DFT results

r2SCAN+rVV10 gives dicobalt hexacarbonyl tert-butylacetylene adsorbed on amorphous Al2O3 with 7.2 OH per nm² (coverage 0.45 per nm², intact) (remark: one small patch, and a learned potential made the glass; the surface is metastable, as it has a lower form) a net atoms-in-molecules (Bader) charge on the adsorbate of 0.00 e and an adsorbate-induced shift of the vacuum level of 0.09 eV.
rev-vdW-DF2 gives SiCl₂N(CH₃)₂ adsorbate on Ni-terminated δ-Ni₂Si(100) (lattice axes b < a < c) a net QTAIM charge on the adsorbate of 0.02 e, a ΔWF on adsorption, 1.05 nm² per adsorbate of -0.22 eV and a highest harmonic vibrational frequency of the adsorbate of 3010 cm-1.
r2SCAN+rVV10 predicts that atomic Cl adsorbed on Si(100)-(2×1), with one Cl on each dimer atom (coverage 0.85 per nm²) (remark: a bond of the surface opens; some Bader basins are ill defined) has a net atoms-in-molecules (Bader) charge on the adsorbate of -0.77 e.
r2SCAN+rVV10 gives Si₂H₆ adsorbed on the fluorinated wurtzite ZnO(101̄0) surface with a surface F density of 11.9 nm⁻² (coverage 0.75 per nm², intact) (remark: the surface is metastable, as it has a lower form; at best metastable, as a reacted form is lower in r2SCAN+rVV10; some Bader basins are ill defined) a net atoms-in-molecules (Bader) charge on the adsorbate of 0.09 e.
rev-vdW-DF2 predicts that NH2NH adsorbed on Ru(0001) precovered with 1.9 chd per nm² (1.59 nm² cell, chd: 1,3-cyclohexadiene) has a net QTAIM charge on the adsorbate of -0.33 e, an adsorption-induced work function shift Δφ of -0.26 eV and a highest harmonic vibrational frequency of the adsorbate of 3335 cm-1.
rev-vdW-DF2 predicts that Mo(OH) adsorbed on Si-terminated Mo5Si3(110) has a net QTAIM charge on the adsorbate of 0.15 e, a ΔWF on adsorption, 1.01 nm² per adsorbate of -0.11 eV and a highest harmonic vibrational frequency of the adsorbate of 3689 cm-1.
r2SCAN+rVV10 predicts that trimethyl(pyrrolidino)silane adsorbed on diamond(100)-(2×1), with one H on each dimer atom (coverage 0.99 per nm², intact) has a net atoms-in-molecules (Bader) charge on the adsorbate of -0.01 e and an adsorbate-induced shift of the vacuum level of -0.13 eV.
r2SCAN+rVV10 gives HF on θ-TaN(0001) capped by one full layer of NH standing in for the next N layer (coverage 1.12 per nm², intact) (remark: an idealized termination) a net atoms-in-molecules (Bader) charge on the adsorbate of -0.06 e and a ΔWF on adsorption of 0.73 eV.
rev-vdW-DF2 gives adsorbed CCHCO on Ir(111) with preadsorbed CH₃C at 4.8 per nm² (1.03 nm² cell) a net QTAIM charge on the adsorbate of -0.64 e, an adsorption-induced work function shift Δφ of 0.25 eV and a highest harmonic vibrational frequency of the adsorbate of 3024 cm-1.
rev-vdW-DF2 predicts that SiH₂OC(CH₃)(CHC(CH₃)(O))* on Rh(211) (remark: some starts fell apart, so it may be short-lived) has a net QTAIM charge on the adsorbate of 0.07 e, a ΔWF on adsorption, 1.07 nm² per adsorbate of -0.37 eV and a highest harmonic vibrational frequency of the adsorbate of 3039 cm-1.
r2SCAN+rVV10 gives atomic S adsorbed on α-cristobalite SiO2(101) with 4.9 single silanols per nm² (coverage 0.61 per nm²) (remark: at best metastable, as a reacted form is lower in r2SCAN+rVV10; a bond of the surface opens) a net atoms-in-molecules (Bader) charge on the adsorbate of -0.15 e, an adsorbate-induced shift of the vacuum level of 0.03 eV and an absolute net spin population of the adsorbate from Hirshfeld analysis of 0.00 Bohr magnetons.
rev-vdW-DF2 predicts that SiN adsorbate on Si-terminated RhSi(011) with the MnP structure (lattice axes b < a < c) has a net QTAIM charge on the adsorbate of -0.65 e, a ΔWF on adsorption, 1.58 nm² per adsorbate of 0.07 eV and a highest harmonic vibrational frequency of the adsorbate of 815 cm-1.